DFT results

Within scalar-relativistic LDA, the Be + Sn system (two neutral atoms in free space) (lowest electronic state found, relative to the separate atoms) (remark: not checked against measurements) is found to have an energy relative to the separated atoms at R = 0.125 Å of 9138.0 eV, an energy relative to the separated atoms at R = 0.15 Å of 6659.1 eV, an energy relative to the separated atoms at R = 0.2 Å of 3952.0 eV, an energy relative to the separated atoms at R = 0.25 Å of 2509.9 eV, an energy relative to the separated atoms at R = 0.3 Å of 1655.5 eV and an energy relative to the separated atoms at R = 0.35 Å of 1134.5 eV. the Si + Cs system (two neutral atoms in free space) (lowest electronic state found, relative to the separate atoms) was studied in scalar-relativistic ωB97M-V (remark: not checked against measurements), where its energy relative to the separated atoms at R = 0.25 Å equals 8087.1 eV, its energy relative to the separated atoms at R = 0.3 Å equals 5394.8 eV, its energy relative to the separated atoms at R = 0.35 Å equals 3698.0 eV, its energy relative to the separated atoms at R = 0.4 Å equals 2595.4 eV, its energy relative to the separated atoms at R = 0.45 Å equals 1882.6 eV and its energy relative to the separated atoms at R = 0.5 Å equals 1410.1 eV. Within scalar-relativistic ωB97M-V, the Mo + Pd system (two neutral atoms in free space) (lowest electronic state found, relative to the separate atoms) (remark: not checked against measurements) is found to have an energy relative to the separated atoms at R = 1.3 Å of 45.64 eV, an energy relative to the separated atoms at R = 1.4 Å of 28.11 eV, an energy relative to the separated atoms at R = 1.5 Å of 17.32 eV, an energy relative to the separated atoms at R = 1.6 Å of 10.74 eV, an energy relative to the separated atoms at R = 1.8 Å of 3.541 eV and an energy relative to the separated atoms at R = 2 Å of 0.514 eV. Within scalar-relativistic MP2, the Sr + In system (two neutral atoms in free space) (lowest electronic state found, relative to the separate atoms) (remark: not checked against measurements) is found to have an energy relative to the separated atoms at R = 0.4 Å of 5267.6 eV, an energy relative to the separated atoms at R = 0.45 Å of 3720.2 eV, an energy relative to the separated atoms at R = 0.5 Å of 2715.9 eV, an energy relative to the separated atoms at R = 0.6 Å of 1562.8 eV, an energy relative to the separated atoms at R = 0.7 Å of 944.0 eV and an energy relative to the separated atoms at R = 0.8 Å of 570.2 eV. Within scalar-relativistic LDA, the Cr + Ir system (two neutral atoms in free space) (lowest electronic state found, relative to the separate atoms) (remark: not checked against measurements) is found to have an energy relative to the separated atoms at R = 0.3 Å of 10190.5 eV, an energy relative to the separated atoms at R = 0.35 Å of 6777.7 eV, an energy relative to the separated atoms at R = 0.4 Å of 4605.1 eV, an energy relative to the separated atoms at R = 0.45 Å of 3217.5 eV, an energy relative to the separated atoms at R = 0.5 Å of 2312.5 eV and an energy relative to the separated atoms at R = 0.6 Å of 1259.2 eV. the Cr + Cu system (two neutral atoms in free space) (lowest electronic state found, relative to the separate atoms) was studied in scalar-relativistic PBE0 (remark: not checked against measurements), where its energy relative to the separated atoms at R = 0.6 Å equals 595.4 eV, its energy relative to the separated atoms at R = 0.7 Å equals 333.4 eV, its energy relative to the separated atoms at R = 0.8 Å equals 198.3 eV, its energy relative to the separated atoms at R = 0.9 Å equals 121.6 eV, its energy relative to the separated atoms at R = 1 Å equals 75.41 eV and its energy relative to the separated atoms at R = 1.1 Å equals 47.28 eV. Within scalar-relativistic Hartree-Fock, an isolated pair of neutral H and Br atoms (lowest electronic state found, relative to the separate atoms) (remark: not checked against measurements) is found to have an energy relative to the separated atoms at R = 0.05 Å of 6786.6 eV, an energy relative to the separated atoms at R = 0.07 Å of 4252.8 eV, an energy relative to the separated atoms at R = 0.1 Å of 2496.0 eV, an energy relative to the separated atoms at R = 0.125 Å of 1741.8 eV, an energy relative to the separated atoms at R = 0.15 Å of 1268.2 eV and an energy relative to the separated atoms at R = 0.2 Å of 726.0 eV. Within scalar-relativistic Hartree-Fock, an isolated pair of neutral Zn and Cs atoms (lowest electronic state found, relative to the separate atoms) (remark: not checked against measurements) is found to have an energy relative to the separated atoms at R = 0.7 Å of 781.4 eV, an energy relative to the separated atoms at R = 0.8 Å of 474.5 eV, an energy relative to the separated atoms at R = 0.9 Å of 290.4 eV, an energy relative to the separated atoms at R = 1 Å of 182.4 eV, an energy relative to the separated atoms at R = 1.1 Å of 118.8 eV and an energy relative to the separated atoms at R = 1.2 Å of 80.02 eV. the Ne + Rh system (two neutral atoms in free space) (lowest electronic state found, relative to the separate atoms) was studied in scalar-relativistic PBE0 (remark: not checked against measurements), where its energy relative to the separated atoms at R = 0.5 Å equals 890.5 eV, its energy relative to the separated atoms at R = 0.6 Å equals 486.1 eV, its energy relative to the separated atoms at R = 0.7 Å equals 282.4 eV, its energy relative to the separated atoms at R = 0.8 Å equals 173.3 eV, its energy relative to the separated atoms at R = 0.9 Å equals 109.9 eV and its energy relative to the separated atoms at R = 1 Å equals 70.36 eV. the W + Tl system (two neutral atoms in free space) (lowest electronic state found, relative to the separate atoms) was studied in scalar-relativistic Hartree-Fock (remark: not checked against measurements), where its energy relative to the separated atoms at R = 0.45 Å equals 7887.6 eV, its energy relative to the separated atoms at R = 0.5 Å equals 5497.9 eV, its energy relative to the separated atoms at R = 0.6 Å equals 2824.5 eV, its energy relative to the separated atoms at R = 0.7 Å equals 1570.8 eV, its energy relative to the separated atoms at R = 0.8 Å equals 914.1 eV and its energy relative to the separated atoms at R = 0.9 Å equals 551.4 eV. the Fe + Pb system (two neutral atoms in free space) (lowest electronic state found, relative to the separate atoms) was studied in scalar-relativistic Hartree-Fock (remark: not checked against measurements; lacks spin-orbit coupling, which matters here), where its energy relative to the separated atoms at R = 1 Å equals 198.0 eV, its energy relative to the separated atoms at R = 1.1 Å equals 131.4 eV, its energy relative to the separated atoms at R = 1.2 Å equals 88.47 eV, its energy relative to the separated atoms at R = 1.3 Å equals 59.36 eV, its energy relative to the separated atoms at R = 1.4 Å equals 39.93 eV and its energy relative to the separated atoms at R = 1.5 Å equals 26.80 eV. Within scalar-relativistic PBE0, the S + Cr system (two neutral atoms in free space) (lowest electronic state found, relative to the separate atoms) (remark: not checked against measurements) is found to have an energy relative to the separated atoms at R = 1.8 Å of -2.021 eV and an energy relative to the separated atoms at R = 2 Å of -2.984 eV. an isolated Tc⁰–Tc⁰ atom pair (lowest electronic state found, relative to the separate atoms) was studied in scalar-relativistic MP2 (remark: not checked against measurements), where its energy relative to the separated atoms at R = 0.45 Å equals 3683.4 eV, its energy relative to the separated atoms at R = 0.5 Å equals 2669.0 eV, its energy relative to the separated atoms at R = 0.6 Å equals 1513.4 eV, its energy relative to the separated atoms at R = 0.7 Å equals 897.0 eV, its energy relative to the separated atoms at R = 0.8 Å equals 525.1 eV and its energy relative to the separated atoms at R = 0.9 Å equals 304.1 eV. Within scalar-relativistic CCSD(T), the P + Sc system (two neutral atoms in free space) (lowest electronic state found, relative to the separate atoms) (remark: not checked against measurements; less sure, as one determinant describes the pair poorly) is found to have an energy relative to the separated atoms at R = 0.3 Å of 2746.5 eV and an energy relative to the separated atoms at R = 1.3 Å of 19.71 eV. Within scalar-relativistic LDA, the Rb + Hg system (two neutral atoms in free space) (lowest electronic state found, relative to the separate atoms) (remark: not checked against measurements) is found to have an energy relative to the separated atoms at R = 0.35 Å of 10051.0 eV, an energy relative to the separated atoms at R = 0.4 Å of 6935.2 eV, an energy relative to the separated atoms at R = 0.45 Å of 4879.7 eV, an energy relative to the separated atoms at R = 0.5 Å of 3469.3 eV, an energy relative to the separated atoms at R = 0.6 Å of 1872.8 eV and an energy relative to the separated atoms at R = 0.7 Å of 1094.4 eV. the Ne + Y system (two neutral atoms in free space) (lowest electronic state found, relative to the separate atoms) was studied in scalar-relativistic CCSD(T) (remark: not checked against measurements; less sure, as one determinant describes the pair poorly), where its energy relative to the separated atoms at R = 0.9 Å equals 103.6 eV and its energy relative to the separated atoms at R = 1 Å equals 68.16 eV. an isolated pair of neutral Cd and W atoms (lowest electronic state found, relative to the separate atoms) was studied in scalar-relativistic Hartree-Fock (remark: not checked against measurements), where its energy relative to the separated atoms at R = 0.4 Å equals 7937.3 eV, its energy relative to the separated atoms at R = 0.45 Å equals 5474.6 eV, its energy relative to the separated atoms at R = 0.5 Å equals 3879.9 eV, its energy relative to the separated atoms at R = 0.6 Å equals 2104.6 eV, its energy relative to the separated atoms at R = 0.7 Å equals 1208.8 eV and its energy relative to the separated atoms at R = 0.8 Å equals 709.3 eV. the P + Sn system (two neutral atoms in free space) (lowest electronic state found, relative to the separate atoms) was studied in scalar-relativistic CCSD(T) (remark: not checked against measurements), where its energy relative to the separated atoms at R = 0.25 Å equals 8008.7 eV, its energy relative to the separated atoms at R = 0.3 Å equals 5344.2 eV, its energy relative to the separated atoms at R = 0.35 Å equals 3700.4 eV, its energy relative to the separated atoms at R = 0.4 Å equals 2599.5 eV, its energy relative to the separated atoms at R = 0.45 Å equals 1876.0 eV and its energy relative to the separated atoms at R = 0.5 Å equals 1389.8 eV. Within scalar-relativistic CCSD(T), the Cr + Hf system (two neutral atoms in free space) (lowest electronic state found, relative to the separate atoms) (remark: not checked against measurements) is found to have an energy relative to the separated atoms at R = 0.4 Å of 4313.7 eV, an energy relative to the separated atoms at R = 0.45 Å of 2989.0 eV, an energy relative to the separated atoms at R = 0.5 Å of 2126.5 eV, an energy relative to the separated atoms at R = 0.6 Å of 1144.9 eV, an energy relative to the separated atoms at R = 0.7 Å of 637.1 eV and an energy relative to the separated atoms at R = 0.8 Å of 356.6 eV. Within scalar-relativistic ωB97M-V, the Na + Ar system (two neutral atoms in free space) (lowest electronic state found, relative to the separate atoms) (remark: not checked against measurements) is found to have an energy relative to the separated atoms at R = 2.6 Å of 0.286 eV, an energy relative to the separated atoms at R = 2.8 Å of 0.192 eV, an energy relative to the separated atoms at R = 3 Å of 0.136 eV and an energy relative to the separated atoms at R = 3.25 Å of 0.092 eV. the Cr + Pd system (two neutral atoms in free space) (lowest electronic state found, relative to the separate atoms) was studied in scalar-relativistic MP2 (remark: not checked against measurements), where its energy relative to the separated atoms at R = 0.3 Å equals 7273.2 eV, its energy relative to the separated atoms at R = 0.35 Å equals 4881.2 eV, its energy relative to the separated atoms at R = 0.4 Å equals 3406.2 eV, its energy relative to the separated atoms at R = 0.45 Å equals 2443.9 eV, its energy relative to the separated atoms at R = 0.5 Å equals 1800.8 eV and its energy relative to the separated atoms at R = 0.6 Å equals 1002.0 eV. an isolated pair of neutral He and Se atoms (lowest electronic state found, relative to the separate atoms) was studied in scalar-relativistic ωB97M-V (remark: not checked against measurements), where its energy relative to the separated atoms at R = 0.3 Å equals 569.0 eV, its energy relative to the separated atoms at R = 0.35 Å equals 397.7 eV, its energy relative to the separated atoms at R = 0.4 Å equals 290.2 eV, its energy relative to the separated atoms at R = 0.45 Å equals 217.5 eV, its energy relative to the separated atoms at R = 0.5 Å equals 165.2 eV and its energy relative to the separated atoms at R = 0.6 Å equals 96.11 eV. an isolated pair of neutral Sc and Hg atoms (lowest electronic state found, relative to the separate atoms) was studied in scalar-relativistic ωB97M-V (remark: not checked against measurements), where its energy relative to the separated atoms at R = 1.3 Å equals 50.77 eV, its energy relative to the separated atoms at R = 1.4 Å equals 34.98 eV, its energy relative to the separated atoms at R = 1.5 Å equals 24.51 eV, its energy relative to the separated atoms at R = 1.6 Å equals 17.25 eV, its energy relative to the separated atoms at R = 1.8 Å equals 8.650 eV and its energy relative to the separated atoms at R = 2 Å equals 4.394 eV. the Pd + Sn system (two neutral atoms in free space) (lowest electronic state found, relative to the separate atoms) was studied in scalar-relativistic PBE0 (remark: not checked against measurements), where its energy relative to the separated atoms at R = 1.4 Å equals 43.95 eV, its energy relative to the separated atoms at R = 1.5 Å equals 27.22 eV, its energy relative to the separated atoms at R = 1.6 Å equals 16.30 eV, its energy relative to the separated atoms at R = 1.8 Å equals 4.510 eV, its energy relative to the separated atoms at R = 2 Å equals -0.240 eV and its energy relative to the separated atoms at R = 2.2 Å equals -1.906 eV.